Computed values

Q: What does DFT (r2SCAN) give for the tetragonal La2O2Te(001) surface (I4/mmm)?
A: The surface energy σ is 0.7 J m-2.

Q: What does DFT (LDA) give for orthorhombic AlRh2V3O12 (Cmcm)?
A: The density is 4.75 g cm⁻³.